Simulation summary

a free-standing (101) film of 8 cation layers cut from polar orthorhombic (Pca21) HfO2, polar axis c, in-plane lattice relaxed, with areas as cut, with 1 × (OH⁻ added on the positive face and H⁺ added on the negative face) per 36 Å² cell
functional: HSE06 on r2SCAN+rVV10 geometries
remark: this method missed its lab check; sensitive to the arrangement of H; the k-mesh can miss a band edge
IE from the bulk valence band edge (P⁺ face): 7.01 eV
ionization energy (IE) from the bulk VBM at the face with negative polarization charge: 6.93 eV

a free-standing (101) film of 3 cation layers cut from tetragonal (P42/nmc) ZrO2, indexed on a 3.6 × 3.6 × 5.2 Å cell, in-plane lattice relaxed, with areas as cut, bare
functional: r2SCAN+rVV10
remark: not checked against measurements; the film left that phase as it relaxed, and what it became depends on the search; the k-mesh can miss a band edge
IP (average of both sides): 7.61 eV
electron affinity averaged over both surfaces: 3.26 eV
calculated Eg (counting any surface states): 4.35 eV

freestanding (011)-oriented monoclinic Hf0.5Zr0.5O2 (P21/c) thin film with a thickness of 8 cation layers, Hf/Zr alternating plane by plane, after adsorption of 3 H2O per side per 38 Å² cell
functional: r2SCAN+rVV10
remark: the same calculation in HSE06 missed its lab check; sensitive to the arrangement of H; the k-mesh can miss a band edge
depth of the bulk valence band maximum below the higher of the two surface vacuum levels: 5.96 eV
E_vac − E_VBM(bulk) on the side with the lower vacuum level: 5.91 eV

unsupported ultrathin film of rutile-phase TiO2 (P42/mnm) consisting of 4 cation planes parallel to (110), 2×1 in-plane cell, NH takes the place of 2 of the oxygen atoms per 38 Å² of each surface
functional: one-shot HSE06 on r2SCAN+rVV10 orbitals and geometries
remark: not checked against measurements; sensitive to the arrangement of H; the k-mesh can miss a band edge
IP (average of both sides): 6.40 eV